Calculated properties

According to DFT-LDA, the (001) facet of layered perovskite potassium tetrafluoromanganate(II) (13.1 Å thick film) has a conduction band minimum below the vacuum level of 1.35 eV.

At the PBE+D3(BJ) level, a neutral Va_V center (next to 6 S) in V2S2SeTe [P3m1] (36-atom simulation cell) shows an average outward movement of the atoms coordinating the defect site of -0.015 Å and a maximum atomic displacement in the host lattice of 0.446 Å.

According to rev-vdW-DF2, TiMoS2Se2 [P3m1] (remark: doubtful) has an electronic density of states near the Fermi level (within about 0.4 eV) of 0.265 states/eV per atom.

According to DFT-LDA, an ultrathin sheet of tungsten disulfide has an IP of 5.93 eV.

At the PBE+D3(BJ) level, nevskite (bismuth monoselenide) [P-3m1] shows an a-axis length of 4.221 Å and a unit-cell edge length c of 22.65 Å. In the lab, it shows a = 5.99 Å (298 K).

According to DFT (PBEsol), the (100) facet of SnSi2Ge3 [I-4m2] (6.1 Å slab, dangling bonds saturated with H) has a conduction band minimum below the vacuum level of 3.48 eV.

At the optB88-vdW level, a W_Ti center (next to 4 C and 2 N) in Ti2CN [P4/mmm] (site fraction 1/16) (remark: doubtful: it includes the strain energy of another functional's geometry) shows a substitution energy of 2.17 eV.

At the DFT (PBEsol) level, LiCuS [P42/mmc] shows an a-axis length of 3.940 Å, a unit-cell edge length c of 5.372 Å, a D_calc of 4.083 g cm⁻³, a nearest-neighbor distance averaged over all atoms of 2.384 Å and a shortest interatomic contact of 2.384 Å.